DFT results

| Crystal | Symmetry | Case | Method | Remark | Surface energy [J/m²] |
|---|---|---|---|---|---|
| YSc2O4 | Cmcm | (001) surface | r2SCAN | - | 1.4 |
| Ba$_{2}$MgO$_{3}$ (1 0 3) surface | Fddd, orthorhombic | - | r2SCAN | - | 0.1 |
| Ga$_{2}$GeSe (2 1 1) surface | I$\bar{4}$2d, tetragonal | - | r2SCAN+rVV10 | - | 0.8 |
| double perovskite Ba$_{2}$YSbO$_{6}$ (1 0 0) surface | Fm$\bar{3}$m, cubic | - | r2SCAN | - | 1.2 |
| rock-salt ScSb | Fm-3m | (100) surface | r2SCAN | - | 0.6 |
| Mg$_{2}$Sc$_{3}$CrS$_{8}$ (12$\bar{3}$2) surface | R$\bar{3}$m, rhombohedral | - | r2SCAN | may be polar | 0.9 |
| SrCaSn (1 0 2) surface | Pnma, orthorhombic | - | r2SCAN+rVV10 | - | 0.8 |
| Fe$_{2}$Co$_{3}$Ga (10$\bar{1}$3) surface | P$\bar{3}$m1, trigonal | - | r2SCAN | - | 2.5 |
| YInS$_{3}$ (0 0 1) surface | P2$_{1}$/m, monoclinic | - | r2SCAN | - | 0.1 |
| Cs2LiBiF6 | Fm-3m | (210) surface | r2SCAN | - | 0.3 |
| PbBi$_{6}$Te$_{10}$ (0001) surface | R$\bar{3}$m, rhombohedral | - | r2SCAN+rVV10 | - | 0.2 |
| anti-La2O3-type Mg$_{3}$Sb$_{2}$ (01$\bar{1}$1) surface | - | - | r2SCAN | - | 0.6 |
| Sb$_{2}$(SeO$_{3}$)$_{2}$(SeO$_{4}$) | C2/c, monoclinic | (1 1 0) surface plane | r2SCAN | - | 0.3 |
| AgPtO$_{2}$ (1 0 $\bar{1}$) surface | P2/m, monoclinic | - | r2SCAN | may be polar | 0.8 |
| CdIn2GeN4 | I-42m | (103) surface | r2SCAN+rVV10 | - | 1.8 |
| Ti$_{4}$O$_{3}$N (1 0 0) surface | Pm$\bar{3}$m, cubic | - | r2SCAN | - | 1.1 |